Calculated properties

m-HfO2, Ba replacing Hf neighboring a vacancy on the O sublattice, defect charge +1, S = 1/2, O position (3 × Hf, d_avg = 2.08 Å), ~C1 point symmetry by DD-PBE0 on HSE06 geometries (remark: this charge is never the stable one) => spin population summed over all Ba atoms 0.03 electrons, spin population summed over all Hf atoms -0.03 electrons, spin population summed over all O atoms 1.00 electrons